Simulation summary

When In substituting for Y in YZrN2 in P4/mmm (1 in 8) is calculated with HSE, the substitution energy is 4.7 eV.
We ran N12 on gamma′-TaCo3 and found that its mean density of states in a window of roughly ±0.4 eV centred on EF is 1.081 states/eV per atom.
We ran r²SCAN on Ga_{Al} in CaCuAl in P31m (site fraction 1/9) and found that its substitution energy is -0.2 eV.
We ran MACE-MPA-0 (machine-learned potential) on S_{O} (4-fold site) in lutetium tantalate in P2/c (site fraction 1/16) and found that its substitution energy is 4.6 eV.
When MgZnGeSiAs4 in I-4 is calculated with r²SCAN, the GH is 36.80 GPa, the modulus of elasticity (Hill average) is 93.49 GPa, the elastic modulus C11 is 103.0 GPa, the elastic modulus C12 is 48.72 GPa, the elastic modulus C13 is 52.58 GPa and the elastic modulus C33 is 97.21 GPa.
When Bi_{Sn} in TiCoCuSn in F-43m (site fraction 1/8) is calculated with r²SCAN+rVV10 (remark: doubtful: the moment doesn't fit the electron count, so bands are partly filled on this k-mesh), the M_tot per cell is 1.214 μ_B and the max. atomic spin moment ms is 0.781 μ_B.
When Ga_{B} in VW2B2 in P4/mbm (site fraction 1/12) is calculated with HSE, the substitution energy is 3.3 eV.
When a (11-20) film of LaFe2Si (about 8 Å thick (on the ordered crystal's own axes), with Os for the outermost Fe) is calculated with HSE (remark: doubtful), the work function is 3.5 eV.
When the (11-20) surface of La2AgSi3 in P-6m2 (8.4 Å film) is calculated with r²SCAN+SOC, the work function is 3.6 eV.
We ran r²SCAN on Ge_{Ga} (next to 3 N) in Ga3Al3N2P4 in Pm (site fraction 1/6) and found that its calculated energy gap between occupied and unoccupied states is 0.000 eV.
When vanadium incorporated on the Bi sublattice (next to 3 S) in Bi3Te2S in P-3m1 (site fraction 1/18) is calculated with HSE, the calculated energy gap between occupied and unoccupied states is 0.125 eV, the M_tot per cell is 2 μ_B and the max. atomic spin moment ms is 1.931 μ_B.
When In3Al2As4Sb in Imm2 is calculated with GGA-PBEsol, the ΔEf is -0.2 eV atom⁻¹.
We ran r²SCAN on Mo_{Se} in trigonal selenium (dopant: Mo, 5.56%) and found that its M_tot per cell is 2.023 μ_B and its max. atomic spin moment ms is 1.673 μ_B.
We ran r²SCAN on a neutral Co vacancy in YCo2P2 in P-3m1 (30-atom cell) and found that its average outward movement of the atoms coordinating the defect site is 0.013 angstrom and its largest host-atom relaxation distance is 0.103 angstrom.
When the (11-20) face of Au3AgZn4 in R-3m (film 6.6 angstroms in thickness) is calculated with MACE-MPA-0 (machine-learned potential), the surface energy is 0.6 J/m^2.
When Ti2Ru3Sb2 in R3m is calculated with r²SCAN, the directional harmonic mean hole mass ⟨1/mh*⟩⁻¹ is 0.633 m₀.
When a sheet of Mn3PtS8 in R-3m (2 layers) is calculated with DFT-LDA, the max. atomic spin moment ms is 2.954 μ_B.
When the (010) surface of TiFeSi in Pnma (5.8 Å film) is calculated with HSE, the mean density of states in a window of roughly ±0.2 eV centred on EF is 0.506 states/eV per atom.
When the (100) face of BaAl2Te4 in P4/nbm (film 8.4 angstroms in thickness) is calculated with PET-OMat-S (machine-learned potential), the surface energy is 0.1 J/m^2.
We ran GGA-PBEsol on v_{Ba}⁰ in Ba2La2Co4O11 in Pmmm (38-atom supercell) and found that its average outward movement of the atoms coordinating the defect site is -0.011 angstrom and its largest host-atom relaxation distance is 0.101 angstrom.
When Ni substituting for Pd in PtPdSi in Pnma (1 in 8) is calculated with r²SCAN, the substitution energy is 0.8 eV.
When the (100) face of MgTaRh2 in I4/mmm (film 8.4 angstroms in thickness) is calculated with GGA-PBEsol, the work function is 4.5 eV.
We ran vdW-DF3-opt1 on the (010) face of Sc6Au5Ga in Cmmm (film 7.1 angstroms in thickness) (remark: doubtful) and found that its mean density of states in a window of roughly ±0.2 eV centred on EF is 0.919 states/eV per atom.
We ran PET-OMat-S (machine-learned potential) on Br_{S} (site 1 of 2) in Zr6B2CS3 in P-1 (site fraction 1/9) and found that its substitution energy is 1.7 eV.